Calculations on polar orthorhombic (Pca21) ZrO2 with Ce on 6.25% of the cation sites (clamped to the polar phase's (111) plane at 0% biaxial strain, in its own lowest orientation, one quasi-random Zr30Ce2O64 cell) with r2SCAN+rVV10 yield an average Bader charge of Ce of 2.41 e, an average Bader charge of Zr of 2.69 e and an average Bader charge of O of -1.34 e.

With r2SCAN+rVV10, we obtain for polar orthorhombic (Pca21) HfO2 with Ce on 12.5% of the cation sites (stress-free, one quasi-random Hf28Ce4O64 cell) an average Bader charge of Ce of 2.41 e, an average Bader charge of Hf of 2.73 e and an average Bader charge of O of -1.34 e.

With r2SCAN+rVV10, we obtain for Hf0.5Zr0.5O2 in the antipolar Pbca structure with a cation-site Ce doping level of 6.25% (clamped to the polar phase's (111) plane at -3% biaxial strain, in its own lowest orientation, one quasi-random Hf15Zr15Ce2O64 cell) an average Bader charge of Ce of 2.40 e, an average Bader charge of Hf of 2.72 e, an average Bader charge of Zr of 2.68 e and an average Bader charge of O of -1.34 e.

With r2SCAN+rVV10, we obtain for tetragonal (P42/nmc) ZrO2 with Ce on 3.12% of the cation sites (stress-free, one quasi-random Zr31CeO64 cell) an average Bader charge of Ce of 2.42 e, an average Bader charge of Zr of 2.70 e and an average Bader charge of O of -1.34 e.

Calculations on polar orthorhombic (Pca21) ZrO2 with Ce on 12.5% of the cation sites ((111) film at +2% biaxial strain, one quasi-random Zr28Ce4O64 cell) with r2SCAN+rVV10 yield an average Bader charge of Ce of 2.41 e, an average Bader charge of Zr of 2.69 e and an average Bader charge of O of -1.33 e.

With r2SCAN+rVV10, we obtain for polar orthorhombic Hf0.25Zr0.75O2 (space group 29) with a cation-site Ce fraction of 3.12% (stress-free, one quasi-random Zr24Hf7CeO64 cell) an average Bader charge of Ce of 2.41 e, an average Bader charge of Zr of 2.69 e, an average Bader charge of Hf of 2.73 e and an average Bader charge of O of -1.35 e.

Calculations on orthorhombic Pca2₁ HfO2 with Ce on 12.5% of cation sites, the dopants ordered in consecutive neighbouring cation planes perpendicular to the polar phase's a axis (stress-free, Hf28Ce4O64 cell) with r2SCAN+rVV10 yield an average Bader charge of Ce of 2.41 e, an average Bader charge of Hf of 2.73 e and an average Bader charge of O of -1.35 e.

Calculations on Ce-doped monoclinic HfO2 (P21/c) with 6.25% of cation sites substituted (clamped to the polar phase's (001) plane at +3% biaxial strain, in its own lowest orientation, one quasi-random Hf30Ce2O64 cell) with r2SCAN+rVV10 yield an average Bader charge of Ce of 2.41 e, an average Bader charge of Hf of 2.72 e and an average Bader charge of O of -1.35 e.

With r2SCAN+rVV10, we obtain for tetragonal (P42/nmc) HfO2 with Ce on 37.5% of the cation sites (stress-free, one quasi-random Hf20Ce12O64 cell) (remark: the tetragonal cell is distorted, and is tetragonal only on average) an average Bader charge of Ce of 2.41 e, an average Bader charge of Hf of 2.73 e and an average Bader charge of O of -1.31 e.

Calculations on HfO2 in the antipolar Pbca structure with a cation-site Ce doping level of 25% (stress-free, one quasi-random Hf24Ce8O64 cell) with r2SCAN+rVV10 yield an average Bader charge of Ce of 2.41 e, an average Bader charge of Hf of 2.73 e and an average Bader charge of O of -1.32 e.

Calculations on ZrO2 in the antipolar Pbca structure with a cation-site Ce doping level of 18.8% (stress-free, one quasi-random Zr26Ce6O64 cell) with r2SCAN+rVV10 yield an average Bader charge of Ce of 2.41 e, an average Bader charge of Zr of 2.69 e and an average Bader charge of O of -1.32 e.

With r2SCAN+rVV10, we obtain for tetragonal P42/nmc ZrO2 with Ce substituting 6.25% of the cations (stress-free, one quasi-random Zr30Ce2O64 cell) an average Bader charge of Ce of 2.42 e, an average Bader charge of Zr of 2.70 e and an average Bader charge of O of -1.34 e.

Calculations on Ce-doped monoclinic Hf0.25Zr0.75O2 (P21/c) with 6.25% of cation sites substituted (stress-free, one quasi-random Zr23Hf7Ce2O64 cell) with r2SCAN+rVV10 yield an average Bader charge of Ce of 2.41 e, an average Bader charge of Zr of 2.68 e, an average Bader charge of Hf of 2.72 e and an average Bader charge of O of -1.34 e.